Simulation summary

At the hybrid DFT (HSE06) level, Mg2BiO4 (P2221, no. 17) (carriers: electrons) shows an electron mass in HSE06, in the lightest direction of 0.71 mₑ, an electron mass in HSE06, in the heaviest direction of 1.63 mₑ, an assured density-of-states mass of the electrons in HSE06 of 0.97 mₑ, a complexity factor of the electrons in HSE06 of 1, an assured complexity factor of the electrons in HSE06 of 1 and a least vertical distance from the electrons' band to the next, near its edge, in HSE06 of 0.22 eV.

According to hybrid DFT (HSE06), ordered Ba0.75Sr0.25TiO3 (I4mm, no. 107) (carriers: electrons) has an electron mass in HSE06, in the lightest direction of 0.46 mₑ, an electron mass in HSE06, in the heaviest direction of 8.87 mₑ, an assured density-of-states mass of the electrons in HSE06 of 1.15 mₑ, a complexity factor of the electrons in HSE06 of 2.3, an assured complexity factor of the electrons in HSE06 of 2.3 and a least vertical distance from the electrons' band to the next, near its edge, in HSE06 of 0.35 eV.

According to hybrid DFT (HSE06), Ga2GeTe (I-42d, no. 122) (carriers: electrons) has an electron mass in HSE06, in the lightest direction of 0.06 mₑ, an electron mass in HSE06, in the heaviest direction of 0.06 mₑ, an assured density-of-states mass of the electrons in HSE06 of 0.06 mₑ, a complexity factor of the electrons in HSE06 of 0.9, an assured complexity factor of the electrons in HSE06 of 0.9 and a least vertical distance from the electrons' band to the next, near its edge, in HSE06 of 0.47 eV.

According to hybrid DFT (HSE06), magnesium zirconate (MgZrO3) (R3c, no. 161) (carriers: electrons) has an electron mass in HSE06, in the lightest direction of 1.86 mₑ, an electron mass in HSE06, in the heaviest direction of 2.33 mₑ, an assured density-of-states mass of the electrons in HSE06 of 6.97 mₑ, a complexity factor of the electrons in HSE06 of 6.5, an assured complexity factor of the electrons in HSE06 of 6.5 and a least vertical distance from the electrons' band to the next, near its edge, in HSE06 of 0.03 eV.

According to hybrid DFT (HSE06), AgAlTe2 (I-42d) (carriers: electrons) has an electron mass in HSE06, in the lightest direction of 0.14 mₑ, an electron mass in HSE06, in the heaviest direction of 0.15 mₑ, an assured density-of-states mass of the electrons in HSE06 of 0.14 mₑ, a complexity factor of the electrons in HSE06 of 0.9, an assured complexity factor of the electrons in HSE06 of 0.9 and a least vertical distance from the electrons' band to the next, near its edge, in HSE06 of 0.58 eV.

According to hybrid DFT (HSE06), BeTe (F-43m) (carriers: electrons) has an electron mass in HSE06, in the lightest direction of 0.37 mₑ, an electron mass in HSE06, in the heaviest direction of 0.37 mₑ, an assured density-of-states mass of the electrons in HSE06 of 1.01 mₑ, a complexity factor of the electrons in HSE06 of 4.5, an assured complexity factor of the electrons in HSE06 of 4.5 and a least vertical distance from the electrons' band to the next, near its edge, in HSE06 of 0.69 eV.

At the hybrid DFT (HSE06) level, half-Heusler ScNiSb (F-43m) (carriers: electrons) shows an electron mass in HSE06, in the lightest direction of 0.60 mₑ, an electron mass in HSE06, in the heaviest direction of 0.60 mₑ, an assured density-of-states mass of the electrons in HSE06 of 2.09 mₑ, a complexity factor of the electrons in HSE06 of 6.5, an assured complexity factor of the electrons in HSE06 of 6.5 and a least vertical distance from the electrons' band to the next, near its edge, in HSE06 of 1.78 eV.

At the hybrid DFT (HSE06) level, β-ZnP2 (P21/c) (carriers: electrons) shows an electron mass in HSE06, in the lightest direction of 0.17 mₑ, an electron mass in HSE06, in the heaviest direction of 1.19 mₑ, a density-of-states mass of the electrons in HSE06 of 0.48 mₑ, an assured density-of-states mass of the electrons in HSE06 of 0.48 mₑ, a complexity factor of the electrons in HSE06 of 1.4 and an assured complexity factor of the electrons in HSE06 of 1.4.

At the hybrid DFT (HSE06) level, AlGeTe3 (P-31m, no. 162) (carriers: electrons) shows an electron mass in HSE06, in the lightest direction of 0.33 mₑ, an electron mass in HSE06, in the heaviest direction of 1.75 mₑ, an assured density-of-states mass of the electrons in HSE06 of 0.21 mₑ, a complexity factor of the electrons in HSE06 of 1.8, an assured complexity factor of the electrons in HSE06 of 1.2 and a least vertical distance from the electrons' band to the next, near its edge, in HSE06 of 0.03 eV.